Simulation summary

[DFT-HSE06] InTi₃, (001) film, t_film ≈ 10 Å, surface ∥ parent {10-10}_hex: theoretical band gap Eg = 0.00 eV
[DFT-HSE06] AlCo₂Si₂ in P-3m1, Mn_Al defect, site fraction 1/6 (remark: doubtful: it includes the strain energy of another functional's geometry): ΔE_sub = 1.15 eV